Task: estimate the GGA-PBE result for Ta2Nb2C2TeS [Pmn21] (2 + 2 superlattice).
Answer: S–neighbour distance averaged over the 6 closest atoms 2.566 Å

Task: estimate the GGA-PBEsol result for SnGe3S4 [Pm].
Answer: S–neighbour distance averaged over the 6 closest atoms 2.756 Å